First-principles data

| Compound | Symmetry | Theory | Result |
|---|---|---|---|
| Pb3Sn | Pm-3m | r2SCAN+rVV10 | magnetization M 0.00 μ_B/atom |
| F6GeHg | R-3 | DFT-HSE06 | conduction-band DOS effective mass from HSE06 0.56 m_e; Nv*K* (electrons, HSE06) 1; minimum eigenvalue of the electron effective mass tensor at the HSE06 level 0.52 m_e; me* (HSE06, heaviest direction) 0.59 m_e; assured electron complexity factor (HSE06) 1; assured electron DOS mass mde calculated with the HSE06 hybrid functional 0.56 m_e |